At the r²SCAN level, rhombohedral La2NiRh3 (#166) shows a density of states at the Fermi level of 0.52 per eV per atom. According to r²SCAN, cubic MnPtSb (#216) has a density of states at the Fermi level of 0.30 per eV per atom. According to r²SCAN, orthorhombic Sc6Rh2Ga (#71) has a density of states at the Fermi level of 0.93 per eV per atom. According to r²SCAN, monoclinic K2UZrS4 (#10) has a density of states at the Fermi level of 0.46 per eV per atom. At the r²SCAN level, L12 PdAu3 (Pm-3m) shows a density of states at the Fermi level of 0.32 per eV per atom. At the r²SCAN level, orthorhombic Cu13Al3 (#38) shows a density of states at the Fermi level of 0.30 per eV per atom. According to r²SCAN, rhombohedral Zr3NbAl8 (#160) has a density of states at the Fermi level of 0.41 per eV per atom. At the r²SCAN level, tetragonal YPtB4 (#139) shows a density of states at the Fermi level of 0.18 per eV per atom. At the r²SCAN level, orthorhombic NiRhZnGa (#47) shows a density of states at the Fermi level of 0.24 per eV per atom. At the r²SCAN level, orthorhombic Y4NiPd3 (#25) shows a density of states at the Fermi level of 0.65 per eV per atom. According to r²SCAN, tetragonal Nb5W4Mo (#123) has a density of states at the Fermi level of 0.58 per eV per atom. At the r2SCAN+U+rVV10 level, triclinic K3Fe2Cl8 (#2) shows a density of states at the Fermi level of 0.74 per eV per atom. According to r2SCAN+rVV10, orthorhombic NbNi2TeSe (#62) has a density of states at the Fermi level of 0.59 per eV per atom. At the r²SCAN level, orthorhombic Y2Fe5C4 (#69) shows a density of states at the Fermi level of 0.49 per eV per atom. At the r²SCAN level, tetragonal Pd6InAs (#123) shows a density of states at the Fermi level of 0.29 per eV per atom. According to r2SCAN+U, orthorhombic La4Co3O10 (#42) has a density of states at the Fermi level of 0.060 per eV per atom.